[GGA-PBE] Hf₂Ru₃Sb₂ [R3m]: ρ_calc = 11.62 g/cm3, decomposition energy (negative if stable) = -29 meV/atom, E_coh per atom = 6.06 eV atom⁻¹
[r²SCAN] CsCo2NbSe6 [C2]: ρ_calc = 4.91 g/cm3, E_coh per atom = 3.91 eV atom⁻¹
[r²SCAN] BrCl₂Tl₃ [P-3m1]: ρ_calc = 7.15 g/cm3, decomposition energy (negative if stable) = 7 meV/atom, E_coh per atom = 2.80 eV atom⁻¹
[r²SCAN] LuNi [Pnma]: ρ_calc = 10.53 g/cm3, decomposition energy (negative if stable) = -48 meV/atom, E_coh per atom = 4.94 eV atom⁻¹, DOS at the Fermi level = 0.58 per eV per atom
[r²SCAN] AlKO₆Si₂ [C2]: ρ_calc = 2.33 g/cm3, decomposition energy (negative if stable) = 45 meV/atom, E_coh per atom = 6.08 eV atom⁻¹; vs measured: AlKO6Si2 (leucite, I41/a): cohesive energy 5.7718 eV per atom (298 K, thermochemical); AlKO6Si2 (leucite, tetragonal, I41/a): density 2.47 g/cm³
[r²SCAN] B₆Mo₃Sc [Amm2]: ρ_calc = 6.88 g/cm3, E_coh per atom = 6.41 eV atom⁻¹, DOS at the Fermi level = 0.342 per eV per atom
[r²SCAN+rVV10] β-bismuth(I) iodide: ρ_calc = 6.95 g/cm3, decomposition energy (negative if stable) = 13 meV/atom, E_coh per atom = 2.33 eV atom⁻¹
[r²SCAN+rVV10] cubic sodium metatantalate: ρ_calc = 6.85 g/cm3, decomposition energy (negative if stable) = 30 meV/atom, E_coh per atom = 6.51 eV atom⁻¹; vs measured: NaTaO3 (Pnma): density 7.127 g/cm³ (single crystal)
[GGA-PBE] MgPtV [F-43m]: ρ_calc = 7.97 g/cm3, decomposition energy (negative if stable) = 450 meV/atom, E_coh per atom = 4.31 eV atom⁻¹, DOS at the Fermi level = 0.84 per eV per atom
[r²SCAN] Tc₂Ti [I4/mmm]: ρ_calc = 9.23 g/cm3, E_coh per atom = 6.14 eV atom⁻¹, DOS at the Fermi level = 0.597 per eV per atom
[r²SCAN+rVV10] Cs3YSb2O6 [P-3m1]: ρ_calc = 5.27 g/cm3, decomposition energy (negative if stable) = -23 meV/atom, E_coh per atom = 4.64 eV atom⁻¹
[r²SCAN+rVV10] BaSb₈Zn [P4/nmm]: ρ_calc = 6.67 g/cm3, decomposition energy (negative if stable) = 62 meV/atom, E_coh per atom = 2.87 eV atom⁻¹, DOS at the Fermi level = 0.36 per eV per atom
[r²SCAN+rVV10] CdRb₂SiTe₄ [I-42m]: ρ_calc = 4.94 g/cm3, decomposition energy (negative if stable) = -28 meV/atom, E_coh per atom = 2.98 eV atom⁻¹
[r²SCAN+rVV10] CaHISe [P6₃mc]: ρ_calc = 3.53 g/cm3, decomposition energy (negative if stable) = 40 meV/atom, E_coh per atom = 3.42 eV atom⁻¹
[r²SCAN] H₃MoTi [P4/nmm]: ρ_calc = 6.11 g/cm3, E_coh per atom = 3.78 eV atom⁻¹, DOS at the Fermi level = 0.366 per eV per atom
[r²SCAN] As₂Cd₄CsSn [P4/mmm]: ρ_calc = 6.12 g/cm3, decomposition energy (negative if stable) = 31 meV/atom, E_coh per atom = 2.01 eV atom⁻¹, DOS at the Fermi level = 0.14 per eV per atom
[r²SCAN] rubidium tetrahydridoborate [P4₂/nmc]: ρ_calc = 2.01 g/cm3, decomposition energy (negative if stable) = -123 meV/atom, E_coh per atom = 3.17 eV atom⁻¹; vs measured: RbBH4 (cubic, Fm-3m): density 1.92 g/cm³
[r²SCAN] BMoRe₂ [Cmcm]: ρ_calc = 15.86 g/cm3, decomposition energy (negative if stable) = -18 meV/atom, E_coh per atom = 7.01 eV atom⁻¹, DOS at the Fermi level = 0.43 per eV per atom
[r²SCAN] IrRhSn [Pnma]: ρ_calc = 14.42 g/cm3, decomposition energy (negative if stable) = 158 meV/atom, E_coh per atom = 5.41 eV atom⁻¹, DOS at the Fermi level = 0.67 per eV per atom
[r²SCAN] Ba₂Cl₂F₄O₂U [C2/m]: ρ_calc = 5.24 g/cm3, decomposition energy (negative if stable) = 28 meV/atom, E_coh per atom = 5.47 eV atom⁻¹
[r²SCAN] Ni₁₆P₆Ru₄Ti₃ [C2]: ρ_calc = 8.09 g/cm3, decomposition energy (negative if stable) = 7 meV/atom, E_coh per atom = 5.17 eV atom⁻¹, DOS at the Fermi level = 0.55 per eV per atom
[r²SCAN] Al₃Li [P6₃/mmc]: ρ_calc = 2.28 g/cm3, decomposition energy (negative if stable) = 39 meV/atom, E_coh per atom = 3.15 eV atom⁻¹, DOS at the Fermi level = 0.32 per eV per atom
[GGA-PBEsol] CuLiZn [Imma]: ρ_calc = 5.36 g/cm3, DOS at the Fermi level = 0.38 per eV per atom
[r²SCAN] Sr2PbO3 [P-3m1]: ρ_calc = 6.86 g/cm3, decomposition energy (negative if stable) = 68 meV/atom, E_coh per atom = 4.82 eV atom⁻¹
[r²SCAN+rVV10] tripotassium orthovanadate [I-42m]: ρ_calc = 2.66 g/cm3, decomposition energy (negative if stable) = 59 meV/atom, E_coh per atom = 4.73 eV atom⁻¹
[r²SCAN] burnt lime: ρ_calc = 3.38 g/cm3, decomposition energy (negative if stable) = -965 meV/atom, E_coh per atom = 5.68 eV atom⁻¹; vs measured: density 3.345 g/cm³ (298 K), cohesive energy 1062 kJ/mol (heats of formation)
[GGA-PBE] InLiMg₂ [Fm-3m]: ρ_calc = 3.35 g/cm3, decomposition energy (negative if stable) = 8 meV/atom, E_coh per atom = 1.88 eV atom⁻¹, DOS at the Fermi level = 0.32 per eV per atom
[r²SCAN+rVV10] BrFSn [Pmn2₁]: ρ_calc = 5.33 g/cm3, E_coh per atom = 3.58 eV atom⁻¹
[r²SCAN+rVV10] ClISi [P2₁/m]: ρ_calc = 3.25 g/cm3, decomposition energy (negative if stable) = 63 meV/atom, E_coh per atom = 3.26 eV atom⁻¹
[r²SCAN] Br₄Ge₂ITl [I4/mcm]: ρ_calc = 4.93 g/cm3, decomposition energy (negative if stable) = 36 meV/atom, E_coh per atom = 2.67 eV atom⁻¹
[r²SCAN] gallium orthotantalate [I4₁md]: ρ_calc = 8.03 g/cm3, E_coh per atom = 6.34 eV atom⁻¹
[r²SCAN+rVV10] Cd₇Cl₂Se₆ [Pm]: ρ_calc = 5.10 g/cm3, decomposition energy (negative if stable) = 58 meV/atom, E_coh per atom = 2.68 eV atom⁻¹